Calculated properties

YCuTe2 (R3m, rhombohedral) | rVV10 (remark: doubtful: the gap is so narrow that the bands may be inverted) | orientationally averaged effective hole mass (harmonic average) 0.322 m0
Pb2SrTe3 (P-3m1, trigonal) | rSCAN | orientationally averaged effective hole mass (harmonic average) 0.264 m0
Lu3Li2NaS6 (C2/m, monoclinic) | vdW-DF-C09 | orientationally averaged effective hole mass (harmonic average) 0.580 m0 | formation energy referenced to the R-3m phases of LiLuS2 and NaLuS2 10.40 meV atom⁻¹
CsScCdBr6 (P312) | r2SCAN (remark: doubtful) | orientationally averaged effective hole mass (harmonic average) 3.809 m0
Pb4CaS5 (Immm, orthorhombic) | PBEsol | orientationally averaged effective hole mass (harmonic average) 0.202 m0 | G_VRH 32.82 GPa | Young's modulus (Voigt–Reuss–Hill average) 83.36 GPa | Poisson's ratio (Hill) 0.270 | longitudinal sound speed in the polycrystalline material 3.914 km/s
InAl2P2Bi (I-4m2) | mTASK | orientationally averaged effective hole mass (harmonic average) 0.231 m0
silver lanthanum molybdate (LaAgMo2O8) (I-4, tetragonal) | PBEsol (remark: doubtful) | orientationally averaged effective hole mass (harmonic average) 5.047 m0
half-Heusler NbIrGe (F-43m) | r2SCAN | orientationally averaged effective hole mass (harmonic average) 0.650 m0
GaNaS2 (P-3m1, trigonal) | WC | orientationally averaged effective hole mass (harmonic average) 0.560 m0 | G_VRH 31.48 GPa | Young's modulus (Voigt–Reuss–Hill average) 79.98 GPa | stiffness matrix element C11 121.0 GPa | stiffness matrix element C12 46.23 GPa
AgKH3 (I4/mmm, tetragonal) | r2SCAN | orientationally averaged effective hole mass (harmonic average) 0.206 m0 | highest Gamma-point phonon wavenumber of the calculated cell 1465 cm⁻¹
Al2SeSTe (Cc, monoclinic) | r2SCAN (remark: doubtful) | orientationally averaged effective hole mass (harmonic average) 1.699 m0
Mo2WS4Te2 (Cm, monoclinic) | optB88-vdW | orientationally averaged effective hole mass (harmonic average) 0.988 m0
HgZn3SSe3 (Cm) | TASK | orientationally averaged effective hole mass (harmonic average) 0.358 m0
BeZn2CdS4 (P-42m) | r2SCAN | orientationally averaged effective hole mass (harmonic average) 0.461 m0
Ba3S2Te (P-3m1) | r2SCAN | orientationally averaged effective hole mass (harmonic average) 0.685 m0
ordered CsNa0.5Li0.5ZnO2 (Cm, monoclinic) | AM05 (remark: doubtful) | orientationally averaged effective hole mass (harmonic average) 1.557 m0
GaAsS4 (I-4) | TASK (remark: doubtful) | orientationally averaged effective hole mass (harmonic average) 1.077 m0
CuYOSe (P4/nmm, tetragonal) | r2SCAN | orientationally averaged effective hole mass (harmonic average) 0.662 m0
half-Heusler BiRhTi | vdW-DF | orientationally averaged effective hole mass (harmonic average) 0.573 m0 | G_VRH 29.42 GPa | Young's modulus (Voigt–Reuss–Hill average) 80.91 GPa | stiffness matrix element C11 160.3 GPa | stiffness matrix element C12 82.09 GPa
KTlH2I4 (I422) | r2SCAN+SOC (remark: doubtful) | orientationally averaged effective hole mass (harmonic average) 1.625 m0
Ga5InSe5S (Cm, monoclinic) | LDA | orientationally averaged effective hole mass (harmonic average) 0.224 m0
Pb6SeTe5 (C2/m, monoclinic) | HSE06 (remark: doubtful) | orientationally averaged effective hole mass (harmonic average) 0.127 m0
Zn6SSe2Te3 (Pm) | r2SCAN | orientationally averaged effective hole mass (harmonic average) 0.273 m0
magnesium hexafluorotitanate (MgTiF6) (Fm-3m, cubic) | LDA (remark: doubtful) | orientationally averaged effective hole mass (harmonic average) 3.219 m0